{"formula": "GaN(0001) with 75% of the surface Ga atoms bearing OH and 25% bearing H2O", "case": "reaction OH* + BuSH → SBu* + H2O (BuSH = butanethiol), 1.05 nm² cell", "xc": "r2SCAN+rVV10", "remark": "other bonds change too; the polar slab has an unscreened field; the slab has a lower form", "Bader charge of the reacting Ga atom at the transition state [e]": 1.68, "Bader charge of the reacting O atom at the transition state [e]": -1.29, "Bader charge of the reacting S atom at the transition state [e]": -0.63, "Bader charge of the reacting H atom at the transition state [e]": 0.59}
{"formula": "otherwise clean GaAs(111)A-2×2", "case": "reaction AsH3(g) + CH3* → AsH2* + CH4(g) (exchange with a surface group; the molecule's H atom bonds to the surface group's C atom, and the rest of the molecule stays on the surface) at a surface Ga atom, a neighbouring As bears H, 1.66 nm² cell", "xc": "r2SCAN+rVV10", "Bader charge of the reacting Ga atom at the transition state [e]": 0.87, "Bader charge of the reacting C atom at the transition state [e]": -0.43, "Bader charge of the reacting As atom at the transition state [e]": 0.29, "Bader charge of the reacting H atom at the transition state [e]": 0.17}
{"formula": "uncovered β-Ga2O3(010)", "case": "reaction HfCl4 → HfCl3* + Cl* (dissociative adsorption), 1.37 nm² cell", "xc": "r2SCAN+rVV10", "Bader charge of the reacting Ga atom at the transition state [e]": 1.88, "Bader charge of the reacting O atom at the transition state [e]": -1.32, "Bader charge of the reacting Hf atom at the transition state [e]": 2.53, "Bader charge of the reacting Cl atom at the transition state [e]": -0.60}